{"formula": "amorphous In-Ga-Zn oxide (In:Ga:Zn = 1:1:2)", "case": "O atom (bonded to 2 Ga and 1 Zn; 2.60 Å from the defect) at interstitial H (charge +1; as a hydroxyl; nearest metals Ga at 2.5 Å, In at 2.6 Å, In at 2.7 Å, Ga at 2.9 Å and Zn at 3.0 Å)", "xc": "r²SCAN", "remark": "such values missed their lab check; a learned potential made the glass", "nuclear quadrupole coupling constant C_Q of ¹⁷O [MHz]": 4.98, "electric-field-gradient (EFG) asymmetry η": 0.85}
{"formula": "porous OSG (SiCOH) with CH3/Si = 2/3 (Si27C18O45H54 cell)", "case": "reaction Si-CH3 + CH3OH → Si-OCH3 + CH4 of one molecule with one Si-CH3 bond, product state for one representative 1.84 Å Si–C bond, attacked Si initially coordinated by 3 O and 1 C, leaving C by 3 H and 1 Si at 109°, 111° and 112° to that bond", "xc": "r2SCAN+rVV10", "remark": "the glass is a bond-switching model", "distance between the attacked Si and the O of the molecule [Å]": 1.62}